Calculated properties

| Crystal | Space group | Case | Functional | Remark | Result |
|---|---|---|---|---|---|
| Mg1 O6 W1 Zn2 | R3, rhombohedral | V_O (q = 0) (4-fold site), cell size N_atoms = 40 | r²SCAN | - | average outward displacement of the defect's nearest neighbors -0.100 angstrom; largest atomic shift in the host crystal 0.462 angstrom |
| Ag1 Al3 Ca3 Mg2 Tl6 | F222, orthorhombic | - | SevenNet-l3i5 (machine-learned potential) | doubtful: it relaxed to a cell whose proportions differ from the given one's by over 8% | highest Γ-point phonon frequency of the simulation cell 233.8 cm^-1 |
| Ag1 Sn1(110) surface | I4/m, tetragonal | slab thickness = 15.0 Å | r2SCAN+D3(BJ) | - | E_vac − E_F 4.29 eV |
| BaTiNiAs2 | I-4m2 | (100) surface, 8.0 Å film | HSE | - | maximum local spin moment 0.825 μB |
| orthorhombic gersdorffite (nickel arsenic sulfide) | - | (010)-oriented surface, slab thickness = 11.2 Å | HSE | doubtful: a label or description may not fit the structure that was computed | E_vac − E_F 5.10 eV |
| Ni1 Rh3(111) surface | Pm-3m, cubic | slab thickness = 10.7 Å | GGA-PBEsol | - | surface energy γ 2.30 J m⁻² |
| NbRuAu | Cmcm | - | GGA-PBEsol | - | B_0 219 GPa |
| Fe3 Sb8 Zn1 | P2/m, monoclinic | Si_Sb (site 2 of 4), substitution level 1/16 | GGA-PBEsol | - | substitutional energy 0.48 eV |
| Co5 Nb1 Ru1 W1 | Pmm2, orthorhombic | V_W (q = 0), cell size N_atoms = 32 | SOGGA11 | - | DOS within ~0.4 eV of E_F 1.298 states/eV per atom |
| Bi2 Sb1 Te1(11-20) surface | R-3m, rhombohedral | slab thickness = 11.5 Å | MGGAC | - | E_vac − E_F 4.29 eV |
| Al2 Cu3 Ni1 | P3m1, trigonal | Zn_Al (site 1 of 4), 25% Zn-doped | PBEsol+DMFT | - | largest screened d-shell local moment in the paramagnetic phase 0.271 μB; largest instantaneous d-shell moment m_inst 1.013 μB |
| Ga1 Pt3 Sr4 | Pmm2, orthorhombic | - | r²SCAN | - | unit-cell parameter a 4.391 angstrom; cell length b 4.444 angstrom; unit cell dimension c 11.37 angstrom |
| Ag5 Ca6 Ir1(010) surface | Cmmm, orthorhombic | slab thickness = 7.6 Å | r2SCAN+D3(BJ)-ATM | - | surface energy γ 0.77 J m⁻² |
| K2PdS2 | Cmc21 | (010) surface, 11.5 Å film | GGA-PBEsol | - | ionization energy 3.10 eV |
| Hf1 Ni1 Si3 Ti1 | Pm, monoclinic | - | r²SCAN | - | unit-cell parameter a 3.718 angstrom; cell length b 3.589 angstrom; unit cell dimension c 6.922 angstrom; density 6.893 g/cm³; average nearest-neighbor distance 2.517 angstrom; average bond length from Ti to its 10 closest atoms 2.605 angstrom |
| I1 S1 Y1 | Pmmn, orthorhombic | two-dimensional (2D) nanosheet, thickness of 2 layers | r2SCAN+D3(BJ)-ATM+SOC | doubtful | CBM effective mass 0.59 mₑ |
| Bi1 Ca1 Mn1 O6 Sr1 | Cm, monoclinic | - | r²SCAN | - | atomic volume 12.8 A^3/atom |
| niobium monoxide | Pm-3m, cubic | Mg_Nb, substitution level 1/12 | r²SCAN | - | unit-cell parameter a 4.211 angstrom; mean dopant–neighbour distance over the 4 closest atoms 2.114 angstrom; volume change per atom -0.465 % |
| ordered Hf0.5Zr0.5NbSi | I4mm, tetragonal | - | GGA-PBEsol | - | DOS within ~0.4 eV of E_F 0.480 states/eV per atom |
| phosphorus | P-3m1, trigonal | - | DFT-LDA | - | DOS within ~0.2 eV of E_F 0.202 states/eV per atom; average band velocity magnitude at E_F 7.950 10⁵ m/s |
| Ag1 As1 Ga2 Se2 | I-4m2, tetragonal | Zn_Ga, substitution level 1/10 | HSE | - | calculated widest band gap in the vicinity of the Fermi level 0.852 eV; calculated gap between the highest occupied and lowest unoccupied levels 0.000 eV |
| Au2 Ba1 Ga2 | I4/mmm, tetragonal | - | r²SCAN | - | DOS within ~0.4 eV of E_F 0.497 states/eV per atom |
| Sc2InN3 | C2/c | - | HISS | - | calculated E_g 3.14 eV |
| Ge1 Ni1 Pd1 | P4/nmm, tetragonal | Sn_Ge, substitution level 1/8 | HSE | - | DOS within ~0.4 eV of E_F 0.151 states/eV per atom |
| Li2Ba2SbBi | P-6m2 | (11-20) surface, 4.9 Å film | HSE | - | EA 1.94 eV |
| Al1 S8 Ta4 | F-43m, cubic | Br_S (3-fold site), 3.12% Br-doped | r²SCAN | doubtful: the cells may differ in a second way, such as a distortion that only some of them made, so their differences needn't come from the stated change | DOS within ~0.4 eV of E_F 0.267 states/eV per atom |
| CaCu2Al | - | (11-20) film, about 10 Å thick | rev-vdW-DF2 | - | E_vac − E_F 3.98 eV |
| Au1 Br2 Cl1 K1 Rb3 | Pm, monoclinic | - | GGA-PBEsol | - | isotropic aggregate V_S 1.354 km/s; elastic-constant Debye temperature T_D 134.0 K |
| Hf2MoGa5 | I4/mmm | neutral Ga vacancy (next to 6 Ga, 4 Hf and 2 Mo), 32-atom cell, from the pure elements | r2SCAN+SOC | doubtful: it includes the strain energy of another functional's geometry | defect formation enthalpy ΔH_f 1.54 eV |
| zinc indium sulfide | P-42m, tetragonal | - | r²SCAN | - | hole eff. mass (directional harmonic avg.) 0.490 mₑ; G_Hill 23.82 GPa; E_Hill 60.93 GPa; elastic stiffness constant C11 65.49 GPa; elastic stiffness constant C12 37.20 GPa; elastic stiffness constant C13 36.93 GPa |
| Ba1 Cu1 P1 S4 | I-4, tetragonal | Co_Cu, substitution level 1/4 | GGA-PBEsol | - | total magnetization of the cell 2 μB; maximum local spin moment 1.509 μB |
| Ca2 Cu3 Ge4 Zn1 | P-4m2, tetragonal | V_Ge (q = 0) (site 3 of 3), 30-atom supercell, elemental reference states | r²SCAN | - | defect formation enthalpy ΔH_f 2.07 eV |